Simulation summary

Crystal & Case & Functional & Remark & Rice-Wang change in the work of separation per solute atom (negative if embrittling) (solute at its most stable site on either fracture surface) [eV] \\
\hline
Ti-doped Σ19(331)[1-10] symmetric tilt GB of fcc Al & solute concentration at the boundary of 1 atom/0.87 nm² & RPBE & only its sign in r2SCAN was checked against measurements; may depend on the cell's size & 0.01 \\